Simulation summary

Crystal; System; Method; Remark; Binding energy (positive if bound) relative to interstitial H 5.1 Å into the GaN (Fermi level at the VBM of GaN) [eV]; Binding energy (positive if bound) relative to interstitial H 5.1 Å into the GaN (Fermi level at mid-gap of GaN) [eV]
N vacancy with added H near the HfO₂/GaN(0001) interface; 1.5 Å into the GaN from interface 1, the Ga face, (0001), of GaN against HfO2; hybrid DFT (HSE06); "one site in one model; the defect moves or rebonds away from this site; includes a wider rearrangement of the stack; the passivant doesn't stay bonded at the defect; its depth differs with its charge; not checked against measurements"; 1.41; 1.41